r2SCAN gives VIr$_{3}$ in I4/mmm an a-axis length of 3.819 Å and a unit cell dimension c of 7.601 Å.
r2SCAN gives a W-for-vanadium substitution (W$_{V}$) (8-fold site) in gamma-LiV$_{2}$O$_{5}$ (1-in-8 replacement) an a-axis length of 7.408 Å, a unit-cell edge length b of 6.690 Å, a unit cell dimension c of 7.626 Å, a mean distance between the dopant and the closest atom of 1.808 Å and a volumetric strain based on volume per atom of 0.934 %.
Measurements on CdGeAs2 (I-42d) find a = 5.943, c = 11.217 Å (tetragonal). r2SCAN gives chalcopyrite cadmium germanium diarsenide an a-axis length of 5.984 Å and a unit cell dimension c of 11.31 Å.
PBEsol predicts that a slab model of the (110) surface of LaCd (with a thickness of about 11 Å) has an a-axis length of 3.863 Å, a unit-cell edge length b of 5.463 Å, an average nearest-neighbor distance of 3.269 Å and a thickness excluding van der Waals radii of 8.381 Å.
PBE predicts that a Hf-for-Nb substitution (Hf$_{Nb}$) in ordered Ta$_{0.5}$Nb$_{0.5}$P in Imm2 (11.1% Hf-doped, -2% (001) epitaxial strain ({001} in tetragonal indexing)) has an a-axis length of 3.265 Å, a unit-cell edge length b of 3.280 Å, a unit cell dimension c of 11.74 Å, an average bond length at the dopant site (6 nearest neighbors) of 2.560 Å and a volumetric strain based on volume per atom of 0.540 %.
r2SCAN predicts that Zr$_{4}$CN$_{3}$ in P2/m has an a-axis length of 5.524 Å, a unit-cell edge length b of 3.213 Å and a unit cell dimension c of 5.556 Å.
PBEsol gives Ge substituting for Ga (site 5 of 8) in Ga8PAs7 in Pm (6.25% Ge) an a-axis length of 6.918 Å, a unit-cell edge length b of 3.991 Å, a unit cell dimension c of 13.05 Å, an average bond length at the dopant site (4 nearest neighbors) of 2.497 Å and a volumetric strain based on volume per atom of 0.817 %.
PBEsol predicts that a Si-for-Al substitution (Si$_{Al}$) (4-fold site) in Al$_{2}$NP in R3m (dopant: Si, 12.5%) has an a-axis length of 3.430 Å, a unit cell dimension c of 17.34 Å, a mean distance between the dopant and the closest atom of 1.827 Å and a volumetric strain based on volume per atom of -1.462 %.